vdW-DF2 gives AlH3(NMe3) adsorbed on bare CoSi2(111), ending in a Si-Co-Si trilayer (coverage 0.91 per nm², reacted: split into AlC3H11N (on Co and Si) and H (on Co), 1 Al-H bond opened) (remark: not checked against measurements; other products may be lower) a reactive adsorption energy from the gas (negative if exothermic) of -1.09 eV.
HSE06-D3//r2SCAN+rVV10 gives SiHCl₃ on an amorphous InGaZnO₄ film surface with [OH] = 6.9 nm⁻² (coverage 0.86 per nm², reacted: split into SiHCl2 (on O) and Cl (on Ga), 1 Si-Cl bond opened) (remark: not checked against measurements; one small patch, and a learned potential made the glass; the surface is metastable, as it has a lower form; other products may be lower) a reactive adsorption energy from the gas (negative if exothermic) of -2.18 eV.
HSE06-D3//r2SCAN+rVV10 predicts that CH₂ on an amorphous SiO₂ film surface with [OH] = 4.1 nm⁻² (coverage 0.69 per nm², reacted: CH3 (with H from the surface, on O)) (remark: the same calculation in r2SCAN+rVV10 missed its lab check; one small patch, and a learned potential made the glass; the surface is metastable, as it has a lower form; other products may be lower) has a reactive adsorption energy from the gas (negative if exothermic) of -4.04 eV.
rev-vdW-DF2 gives InMe3 adsorbed on Mo(110), with half a layer of O in threefold hollows (2×1) (coverage 0.89 per nm², reacted: split into InCH3 (on Mo) and 2 × CH3 (on Mo), 2 In-C bonds opened) (remark: not checked against measurements; other products may be lower) a reactive adsorption energy from the gas (negative if exothermic) of -2.01 eV.
rev-vdW-DF2 predicts that NO adsorbed on bare W(110) (coverage 0.88 per nm², reacted: split into N (on W) and O (on W), 1 N-O bond opened) (remark: the same calculation in r2SCAN+rVV10 missed its lab check; other products may be lower) has a reactive adsorption energy from the gas (negative if exothermic) of -7.28 eV.
optB88-vdW predicts that Si₂Cl₆ adsorbate on a clean TiSi₂(001) substrate (C54 phase) (coverage 0.64 per nm², reacted: split into Si2Cl2 (on Si and Ti), 3 × Cl (on Ti) and Cl (on Si and Ti), 4 Si-Cl bonds opened) (remark: not checked against measurements; the thin slab distorts; the surface is metastable, as it has a lower form; other products may be lower) has a reactive adsorption energy from the gas (negative if exothermic) of -4.84 eV.
r2SCAN+rVV10 gives β-phase Si₃N₄(0001) with 6.0 OH and 6.0 NH per square nanometre and XeF₂ adsorbed on it (coverage 0.67 per nm², reacted: split into Xe (unbound), F (on Si) and F (unbound), 2 Xe-F bonds opened) (remark: not checked against measurements; the surface is metastable, as it has a lower form; other products may be lower) a reactive adsorption energy from the gas (negative if exothermic) of -1.37 eV.
HSE06-D3//r2SCAN+rVV10 gives AlHMe2 adsorbed on fluorinated monoclinic HfO2(-111), with 18.3 F per nm² (coverage 0.76 per nm², reacted: split into AlCH3 (on F) and CH4 (unbound), 1 Al-H and 1 Al-C bonds opened and 1 C-H bond formed) (remark: not checked against measurements; counts from the monomer, though the vapour can be largely dimers; the surface is metastable, as it has a lower form; other products may be lower) a reactive adsorption energy from the gas (negative if exothermic) of -2.03 eV.